InCu2ScO4 in C2/m, #12, (001) in-plane biaxial strain of -2% by GLLB-SC → me* 0.53 mₑ
Ta3LuO9 in P21/m, #11 by r2SCAN meta-GGA → me* 1.02 mₑ
ZnCdMg2Se4 in C2/m, #12 by DFT (PBEsol) (remark: doubtful) → me* 0.23 mₑ
SrKCO3F in P-6m2, #187 by DFT (PBE) → me* 0.61 mₑ